Computed values

At the r²SCAN level, ZnCo₂Ge (space group Fm3̄m, #225) shows an electrons per atom (filled shells, Ge 4p) of 3.4 and a band centre from the Fermi level (filled shells, Ge 4p) of -4.88 eV.
At the r2SCAN+U level, CuMn₅P₄O₁₆ (space group P2₁, #4) shows a computed least direct gap slope with log volume of -0.43 eV, a log moment slope with log volume of 0.04 and a hydrostatic bulk modulus of 71.5 GPa.
At the r²SCAN level, ZrVCo (space group Imma) shows a resistivity times mean free path along worst axis of 12.8 ×10⁻¹⁶ Ω m².
According to r2SCAN+rVV10, USe₂Br₂ (space group C2/m, #12) has a sizes of spin moments (with spin-orbit coupling, U) of 1.88 μB.
According to r2SCAN+rVV10, BiPtTi (space group R3̄m, #166) has a mean Bader basin volume (Ti) of 10.6 Å³, a mean Bader basin volume (Pt) of 27.4 Å³ and a mean Bader basin volume (Bi) of 31.7 Å³.
According to r2SCAN+rVV10, C16H13N3O2 (space group P-1) has a formation energy of 0.00 eV per atom.
According to r2SCAN shifted to the HSE06 gap, Au2O2(SO4) (space group Pc) has a refractive index at 589 nm (along c) of 1.98, a refractive index at 589 nm (perpendicular to the bc plane) of 2.41 and a refractive index at 589 nm (along b) of 2.44.
At the HSE06 level, Ag₃F₄ (space group R3̄m, #166) shows a sizes of the largest moments within atomic spheres (Ag) of 0.30 μB and a sizes of the largest moments within atomic spheres (F) of 0.14 μB.
According to r²SCAN, Sr2Au3In4Sn (space group P-4m2) has a volume of 25.7 Å³ per atom.
According to r²SCAN, CuPd₂ (space group I4/mmm, #139) has an electrons per atom (filled shells, Pd 4d) of 9.4, a band centre from the Fermi level (filled shells, Pd 4d) of -2.47 eV, an electrons per atom (filled shells, Cu 3d) of 9.8 and a band centre from the Fermi level (filled shells, Cu 3d) of -2.05 eV.
According to r²SCAN, Al₃PdSr (space group I4mm, #107) has a nearest neighbours (Pd–Al) of 2.54 Å and a nearest neighbours (Sr–Al) of 3.28 Å.
At the r²SCAN level, Al₆AuSr₂Si₄ (space group R3̄m, #166) shows a formation energy of -0.39 eV per atom.
At the r²SCAN level, AlAu₃La₂ (space group Fmmm, #69) shows an interband ε2 (0.5 eV) of 83, an interband ε2 (0.75 eV) of 56, an interband ε2 (1 eV) of 34, an interband ε2 (1.25 eV) of 24, an interband ε2 (1.5 eV) of 20 and an interband ε2 (2 eV) of 11.
According to r²SCAN, Pd₃RhSb₂ (space group C2/m, #12) has a width of hyperbolic range of 0.00 eV and a mean interband ε2 from 800 to 2500 nm of 36.
According to r²SCAN, BiGaAu₂ (space group Pmmn, #59) has an elastic constant (C55) of 9.5 GPa and an elastic constant (C66) of 30.8 GPa.
According to r²SCAN, VMnMg₂N₄ (space group Pmn2₁, #31) has a net magnetic moment of 0.00 μB per atom.